Computed values

- rhombohedral Ti3WRu4 (R-3m): SevenNet-0 (machine-learned potential) Hill-averaged shear modulus GH 47.91 GPa, isotropic Young's modulus in the Voigt–Reuss–Hill (VRH) scheme 134.4 GPa, C11 302.9 GPa, C12 203.9 GPa, C13 191.7 GPa, C33 292.2 GPa
- orthorhombic Hf5ZrC2P2 (Amm2): PET-OMAD-S (machine-learned potential) Hill-averaged shear modulus GH 104.8 GPa, isotropic Young's modulus in the Voigt–Reuss–Hill (VRH) scheme 260.1 GPa, frequency of the highest optical mode at Γ in the computed cell 637.2 1/cm, formation energy referenced to the Cmcm phases of Zr3CP and Hf3CP 9.004 meV atom⁻¹, Poisson's ratio (Hill) 0.241, longitudinal acoustic velocity (polycrystalline average) 5.204 km s⁻¹
- trigonal Ni2AuCuSn4 (P-3m1): MACE-MPA-0 (machine-learned potential) Hill-averaged shear modulus GH 34.70 GPa, isotropic Young's modulus in the Voigt–Reuss–Hill (VRH) scheme 91.70 GPa, C11 124.2 GPa, C12 71.97 GPa, C13 54.00 GPa, C33 163.1 GPa
- rhombohedral Ca2ZrPbO6 (R3): SevenNet-l3i5 (machine-learned potential) Hill-averaged shear modulus GH 54.10 GPa, isotropic Young's modulus in the Voigt–Reuss–Hill (VRH) scheme 141.4 GPa, C11 219.4 GPa, C12 106.8 GPa, C13 80.82 GPa, C33 153.4 GPa
- orthorhombic Sr3Sn5 (Cmcm): SevenNet-0 (machine-learned potential) Hill-averaged shear modulus GH 7.50 GPa, isotropic Young's modulus in the Voigt–Reuss–Hill (VRH) scheme 20.59 GPa, Poisson's ratio (Hill) 0.372, longitudinal acoustic velocity (polycrystalline average) 2.588 km s⁻¹, aggregate shear-wave velocity VS 1.167 km s⁻¹, Debye temperature from elastic constants 123.1 K
- Ni7Li5 (Pmm2): MACE-MPA-0 (machine-learned potential) Hill-averaged shear modulus GH 34.93 GPa, isotropic Young's modulus in the Voigt–Reuss–Hill (VRH) scheme 90.23 GPa, frequency of the highest optical mode at Γ in the computed cell 476.1 1/cm, Poisson's ratio (Hill) 0.292, longitudinal acoustic velocity (polycrystalline average) 4.770 km s⁻¹, aggregate shear-wave velocity VS 2.587 km s⁻¹
- trigonal La2Ag2SiSn (P3m1): PET-OMAD-S (machine-learned potential) Hill-averaged shear modulus GH 34.77 GPa, isotropic Young's modulus in the Voigt–Reuss–Hill (VRH) scheme 90.09 GPa, C11 131.4 GPa, C12 67.92 GPa, C13 50.22 GPa, C33 85.25 GPa
- hexagonal Hf3Ru3Ge2Si (P-62m): MACE-MPA-0 (machine-learned potential) Hill-averaged shear modulus GH 90.57 GPa, isotropic Young's modulus in the Voigt–Reuss–Hill (VRH) scheme 238.4 GPa, C11 326.9 GPa, C12 147.1 GPa, C13 176.0 GPa, C33 291.2 GPa
- trigonal Mg2CdZn3S6 (P31m): MACE-MPA-0 (machine-learned potential) Hill-averaged shear modulus GH 23.87 GPa, isotropic Young's modulus in the Voigt–Reuss–Hill (VRH) scheme 63.35 GPa, frequency of the highest optical mode at Γ in the computed cell 352.3 1/cm, formation energy referenced to the P3m1 phases of MgZnS2 and CdZnS2 0.307 meV atom⁻¹, Poisson's ratio (Hill) 0.327, longitudinal acoustic velocity (polycrystalline average) 5.204 km s⁻¹
- orthorhombic Ag3PtCu2Al10 (Amm2): MACE-MPA-0 (machine-learned potential) Hill-averaged shear modulus GH 15.67 GPa, isotropic Young's modulus in the Voigt–Reuss–Hill (VRH) scheme 44.61 GPa, frequency of the highest optical mode at Γ in the computed cell 317.2 1/cm, formation energy referenced to the Cmmm phases of Ag2CuAl5 and Pt2CuAl5 6.469 meV atom⁻¹, Poisson's ratio (Hill) 0.423, longitudinal acoustic velocity (polycrystalline average) 4.395 km s⁻¹
- cubic Fe9Se7S (F-43m): SevenNet-l3i5 (machine-learned potential) Hill-averaged shear modulus GH 16.37 GPa, isotropic Young's modulus in the Voigt–Reuss–Hill (VRH) scheme 45.40 GPa, frequency of the highest optical mode at Γ in the computed cell 345.2 1/cm, formation energy referenced to the Fm-3m phases of Fe9Se8 and Fe9S8 7.613 meV atom⁻¹, Poisson's ratio (Hill) 0.387, longitudinal acoustic velocity (polycrystalline average) 3.665 km s⁻¹
- SrRuP2O8 (C2/m): MACE-MPA-0 (machine-learned potential) Hill-averaged shear modulus GH 37.84 GPa, isotropic Young's modulus in the Voigt–Reuss–Hill (VRH) scheme 95.41 GPa, Poisson's ratio (Hill) 0.261
- monoclinic Ba2SiSe3S2 (Cm): MACE-MPA-0 (machine-learned potential) Hill-averaged shear modulus GH 8.91 GPa, isotropic Young's modulus in the Voigt–Reuss–Hill (VRH) scheme 23.73 GPa, frequency of the highest optical mode at Γ in the computed cell 482.1 1/cm, Poisson's ratio (Hill) 0.332, longitudinal acoustic velocity (polycrystalline average) 2.927 km s⁻¹, aggregate shear-wave velocity VS 1.467 km s⁻¹
- orthorhombic Fe9Mo3Co2 (Amm2): EAM (force field) Hill-averaged shear modulus GH 82.76 GPa, isotropic Young's modulus in the Voigt–Reuss–Hill (VRH) scheme 218.1 GPa, frequency of the highest optical mode at Γ in the computed cell 307.9 1/cm, formation energy referenced to the I4/mmm phases of Fe6Co and Mo6Co -10.83 meV atom⁻¹, Poisson's ratio (Hill) 0.317, longitudinal acoustic velocity (polycrystalline average) 5.952 km s⁻¹
- tetragonal TaNi2Al5 (I4/mmm): PET-OMat-S (machine-learned potential) Hill-averaged shear modulus GH 75.71 GPa, isotropic Young's modulus in the Voigt–Reuss–Hill (VRH) scheme 191.7 GPa, C11 224.3 GPa, C12 81.45 GPa, C13 105.3 GPa, C33 197.6 GPa
- monoclinic IrBi2 (C2/m): SevenNet-l3i5 (machine-learned potential) Hill-averaged shear modulus GH 8.79 GPa, isotropic Young's modulus in the Voigt–Reuss–Hill (VRH) scheme 24.60 GPa, Poisson's ratio (Hill) 0.399, longitudinal acoustic velocity (polycrystalline average) 2.022 km s⁻¹, aggregate shear-wave velocity VS 0.829 km s⁻¹, Debye temperature from elastic constants 93.83 K
- monoclinic Pd3Au7 (C2/m): MACE-MPA-0 (machine-learned potential) Hill-averaged shear modulus GH 34.95 GPa, isotropic Young's modulus in the Voigt–Reuss–Hill (VRH) scheme 96.92 GPa, Poisson's ratio (Hill) 0.387
- monoclinic VPt2S4Te2 (C2/m): rVV10 Hill-averaged shear modulus GH 19.03 GPa, isotropic Young's modulus in the Voigt–Reuss–Hill (VRH) scheme 49.84 GPa, max. atomic spin moment ms 1.317 μ_B, Poisson's ratio (Hill) 0.309
- cubic Ba2RuAlO6 (Fm-3m): HSE06 (remark: not the ground state) Hill-averaged shear modulus GH 102.3 GPa, isotropic Young's modulus in the Voigt–Reuss–Hill (VRH) scheme 257.3 GPa, C11 264.9 GPa, C12 132.6 GPa, C44 137.1 GPa, max. atomic spin moment ms 1.768 μ_B
- orthorhombic Hf3ZnO (Cmcm): MACE-MPA-0 (machine-learned potential) Hill-averaged shear modulus GH 65.34 GPa, isotropic Young's modulus in the Voigt–Reuss–Hill (VRH) scheme 172.8 GPa, frequency of the highest optical mode at Γ in the computed cell 333.0 1/cm, Poisson's ratio (Hill) 0.323, longitudinal acoustic velocity (polycrystalline average) 4.456 km s⁻¹, aggregate shear-wave velocity VS 2.280 km s⁻¹
- Mg2HgO3 (C2/m): MACE-MPA-0+D3(BJ) (machine-learned potential) Hill-averaged shear modulus GH 44.22 GPa, isotropic Young's modulus in the Voigt–Reuss–Hill (VRH) scheme 119.2 GPa, frequency of the highest optical mode at Γ in the computed cell 550.7 1/cm, Poisson's ratio (Hill) 0.347, longitudinal acoustic velocity (polycrystalline average) 5.081 km s⁻¹, aggregate shear-wave velocity VS 2.456 km s⁻¹
- triclinic Ga4Al2PBi2Sb3 (P1): PET-OMat-S (machine-learned potential) Hill-averaged shear modulus GH 26.68 GPa, isotropic Young's modulus in the Voigt–Reuss–Hill (VRH) scheme 66.73 GPa, frequency of the highest optical mode at Γ in the computed cell 319.4 1/cm, formation energy referenced to the R3 phases of Ga4Al2PSb5 and Ga4Al2PBi5 1.472 meV atom⁻¹, Poisson's ratio (Hill) 0.251, longitudinal acoustic velocity (polycrystalline average) 3.861 km s⁻¹
- tetragonal BaMgAsH (P4/nmm): PET-OMat-S (machine-learned potential) Hill-averaged shear modulus GH 24.30 GPa, isotropic Young's modulus in the Voigt–Reuss–Hill (VRH) scheme 59.69 GPa, C11 85.61 GPa, C12 15.25 GPa, C13 24.38 GPa, C33 42.83 GPa
- tetragonal Ca4In2Ga2PN3 (I4mm): MACE-MPA-0 (machine-learned potential) Hill-averaged shear modulus GH 26.42 GPa, isotropic Young's modulus in the Voigt–Reuss–Hill (VRH) scheme 68.35 GPa, frequency of the highest optical mode at Γ in the computed cell 625.6 1/cm, formation energy referenced to the P4mm phases of Ca2InGaN2 and Ca2InGaP2 74.41 meV atom⁻¹, Poisson's ratio (Hill) 0.294, longitudinal acoustic velocity (polycrystalline average) 4.580 km s⁻¹